{"compound": "ZrTiV3Ir", "space_group": "R3m", "method": "AM05", "density of states within about 0.4 eV of the Fermi level [states/eV per atom]": 0.833}
{"compound": "Ta5Ti3C8", "space_group": "C222, No. 21", "method": "HISS", "density of states within about 0.4 eV of the Fermi level [states/eV per atom]": 0.228}
{"compound": "Ta2NbSi2", "space_group": "P4/mbm, No. 127", "method": "MS-B86bl", "density of states within about 0.4 eV of the Fermi level [states/eV per atom]": 0.539, "energy of mixing from Nb3Si2 and Ta3Si2 in the P4/mbm structure [meV/atom]": 16.61}
{"compound": "Fe5NiIr5Ga", "space_group": "P1", "method": "GGA-PBEsol", "remark": "not the ground state", "density of states within about 0.4 eV of the Fermi level [states/eV per atom]": 1.158, "spin polarisation near the Fermi level [%]": 1.26, "largest spin moment on one atom [μB]": 2.520, "energy of mixing from Fe5Ni6Ga and Fe5Ir6Ga in the C2/m structure [meV/atom]": 7.945}
{"compound": "TaV2Ru", "space_group": "F-43m, No. 216", "method": "HSE", "density of states within about 0.4 eV of the Fermi level [states/eV per atom]": 0.652}
{"compound": "WAu19Sn4", "space_group": "R3, No. 146", "method": "r2SCAN+D3(BJ)-ATM+SOC", "density of states within about 0.4 eV of the Fermi level [states/eV per atom]": 0.359}
{"compound": "NbMoS3Se", "space_group": "P1", "system": "I substituting for Se, 1 in 6", "method": "r²SCAN", "density of states within about 0.4 eV of the Fermi level [states/eV per atom]": 0.459}
{"compound": "Sr2Cu4ZnSi3", "space_group": "C222, No. 21", "system": "substitutional Ge impurity at the Si site (4-fold site), on 1 of 9 sublattice sites", "method": "BLYP", "density of states within about 0.4 eV of the Fermi level [states/eV per atom]": 0.404}
{"compound": "PtTa2Se6", "space_group": "C2/m", "method": "optPBE-vdW", "density of states within about 0.4 eV of the Fermi level [states/eV per atom]": 0.179}
{"compound": "cubic perovskite BaMoO3", "space_group": "Pm-3m, No. 221", "system": "substitutional Ge impurity at the Mo site, dopant: Ge, 14.3%", "method": "GGA-PBEsol", "density of states within about 0.4 eV of the Fermi level [states/eV per atom]": 0.327}
{"compound": "BaRhF6", "space_group": "R-3m, No. 166", "system": "substitutional O impurity at the F site, on 1 of 18 sublattice sites", "method": "GGA-PBEsol", "density of states within about 0.4 eV of the Fermi level [states/eV per atom]": 0.510, "spin polarisation near the Fermi level [%]": -45.90, "net spin moment of the cell [μB]": 4, "largest spin moment on one atom [μB]": 0.766}
{"compound": "Y6CuSe3S2", "space_group": "C2/m, No. 12", "method": "HSE", "density of states within about 0.4 eV of the Fermi level [states/eV per atom]": 0.322}
{"compound": "Ti3CrCN3", "space_group": "R3m", "method": "GGA-PBEsol", "density of states within about 0.4 eV of the Fermi level [states/eV per atom]": 0.383, "spin polarisation near the Fermi level [%]": 4.16, "shear modulus (Hill average) [GPa]": 197.6, "Young's modulus (Hill average) [GPa]": 481.9, "elastic constant C11 [GPa]": 554.4, "elastic constant C12 [GPa]": 157.0}
{"compound": "Sc2PtPd", "space_group": "P4/mmm, No. 123", "system": "neutral Pd antisite on the Pt site, 32-atom host supercell", "method": "r2SCAN+SOC", "density of states within about 0.4 eV of the Fermi level [states/eV per atom]": 0.598}
{"compound": "super-Cmcm InSb", "system": "substitutional Ir impurity at the In site (site 1 of 2), on 1 of 12 sublattice sites", "method": "HSE", "density of states within about 0.4 eV of the Fermi level [states/eV per atom]": 0.346}
{"compound": "Ta3NbTi2C6", "space_group": "P3m1", "system": "neutral Ti vacancy (site 1 of 2), 48-atom cell", "method": "r²SCAN", "density of states within about 0.4 eV of the Fermi level [states/eV per atom]": 0.270}
{"compound": "Hf2ZrTaS8", "space_group": "Cm, No. 8", "method": "optB88-vdW", "density of states within about 0.4 eV of the Fermi level [states/eV per atom]": 0.287}
{"compound": "SnW2MoS8", "space_group": "Pmm2, No. 25", "system": "substitutional In impurity at the W site (site 1 of 2), on 1 of 4 sublattice sites", "method": "DFT-LDA", "density of states within about 0.4 eV of the Fermi level [states/eV per atom]": 0.464}
{"compound": "MnFeAl", "space_group": "P4/nmm, No. 129", "method": "N12", "density of states within about 0.4 eV of the Fermi level [states/eV per atom]": 1.068, "spin polarisation near the Fermi level [%]": 23.31, "largest spin moment on one atom [μB]": 1.714}
{"compound": "Cr3WMo2C6", "space_group": "P3m1", "method": "optB86b-vdW", "density of states within about 0.4 eV of the Fermi level [states/eV per atom]": 0.315}
{"compound": "BaMg2AgGa", "space_group": "I4mm", "system": "neutral Ga-on-Ag antisite, 25-atom cell", "method": "HSEsol", "density of states within about 0.4 eV of the Fermi level [states/eV per atom]": 0.520}
{"compound": "MgGa2", "space_group": "I4/mmm, No. 139", "system": "substitutional In impurity at the Mg site, on 1 of 9 sublattice sites", "method": "HSE12", "density of states within about 0.4 eV of the Fermi level [states/eV per atom]": 0.340}
{"compound": "TaS2", "space_group": "R-3m", "method": "r2SCAN+D3(BJ)-ATM+SOC", "density of states within about 0.4 eV of the Fermi level [states/eV per atom]": 0.440}
{"compound": "YAuSi", "space_group": "P63/mmc", "system": "neutral Si vacancy, 24-atom cell", "method": "OFR2", "density of states within about 0.4 eV of the Fermi level [states/eV per atom]": 0.469}
{"compound": "Mg7In", "space_group": "C2/m, No. 12", "system": "neutral interstitial N, 32-atom host supercell", "method": "r2SCAN+SOC", "density of states within about 0.4 eV of the Fermi level [states/eV per atom]": 0.374}
{"compound": "Zr8Ga4B3C", "space_group": "R-3m, No. 166", "method": "GGA-PBEsol", "density of states within about 0.4 eV of the Fermi level [states/eV per atom]": 0.532, "highest zone-centre vibration of the computed cell [cm⁻¹]": 601.5, "energy of mixing from Zr2GaC and Zr2GaB in the R-3m structure [meV/atom]": 1.930}
{"compound": "Sc7Hf2", "space_group": "P-31m, No. 162", "system": "neutral Sc-site vacancy (next to 6 Hf and 6 Sc), 27-atom host supercell", "method": "r²SCAN", "density of states within about 0.4 eV of the Fermi level [states/eV per atom]": 1.533}
{"compound": "Ta6AuSb", "space_group": "P-4m2, No. 115", "method": "TASK", "density of states within about 0.4 eV of the Fermi level [states/eV per atom]": 0.806}
{"compound": "WMoGeSi3", "space_group": "Cmcm", "system": "Ga substituting for Ge, 25% Ga", "method": "HSE", "density of states within about 0.4 eV of the Fermi level [states/eV per atom]": 0.174}
{"compound": "Ti3VTe6", "space_group": "R-3", "method": "GGA-PBEsol", "density of states within about 0.4 eV of the Fermi level [states/eV per atom]": 0.718, "spin polarisation near the Fermi level [%]": 11.73, "largest spin moment on one atom [μB]": 1.679}
{"compound": "TiPdNiSn", "space_group": "F-43m, No. 216", "system": "neutral Pd-site vacancy, 32-atom host supercell", "method": "GGA-PBEsol", "density of states within about 0.4 eV of the Fermi level [states/eV per atom]": 0.674}
{"compound": "La2MnZnN", "space_group": "P4/mmm", "method": "r2SCAN+rVV10", "density of states within about 0.4 eV of the Fermi level [states/eV per atom]": 0.563, "largest spin moment on one atom [μB]": 3.135}